DFT results

MgHfN2 [R-3m] | MS1 | calculated bandgap energy: 1.5 eV
CsHS [R3m, no. 160] | HSE06 hybrid DFT | calculated bandgap energy: 4.2 eV
LaYGaSi [F-43m] | r2SCAN+D3(BJ) | calculated bandgap energy: 0.0 eV
Cu2O [Pn-3m], +3% uniaxial strain along [110], other dimensions held | MS0 | calculated bandgap energy: 0.7 eV; vs experiment: unstrained Cu2O (Pn-3m): band gap = 2.17 eV (0 K, direct)
Mo2Ru3Ni [P-6m2], +6.75% shear strain between [11-20] and [1-100] | HSE06 hybrid DFT | calculated bandgap energy: 0.0 eV
TlPF₆ [R-3m, no. 166], biaxial ε∥ = +1.6%, (0001) plane | HSE06 hybrid DFT | calculated bandgap energy: 7.4 eV
MgCd₂ZnSO₃ [Pm, no. 6], uniaxial strain ∥ [010]: +1.6% | HSE06 hybrid DFT | calculated bandgap energy: 1.8 eV
Fr₂CdH₄ [I4/mmm, no. 139] | HISS | calculated bandgap energy: 2.6 eV
GeSi₄C₄Sn [I-4, no. 82] | revM06 | calculated bandgap energy: 3.1 eV
TiNi2 [Cmcm], -1% uniaxial strain along [010] | HSE06 hybrid DFT (remark: doubtful) | calculated bandgap energy: 0.0 eV
TaW₂Cr [Imm2, no. 44] | HSEsol | calculated bandgap energy: 0.0 eV
HgTe [P3₂21, no. 154], applied [11-20]–[0001] shear of +2.4% | optB88-vdW | calculated bandgap energy: 0.4 eV; vs experiment: unstrained HgTe (zincblende, F-43m): band gap = 0.0 eV (298 K, zero-gap, direct)
ordered Ga₀.₅Al₀.₅N [Cm, no. 8] | GW (G0W0 from PBEsol) | calculated bandgap energy: 4.3 eV
CaAl2O4 [P21/m], +1.6% biaxial strain in the (001) plane, other dimensions held | r2SCAN meta-GGA | calculated bandgap energy: 5.8 eV
In2Te2BrI [Cm] | HSE06+D3 | calculated bandgap energy: 2.1 eV
Ta₂BeNb₃ [R-3m, no. 166] | HSE06 hybrid DFT | calculated bandgap energy: 0.0 eV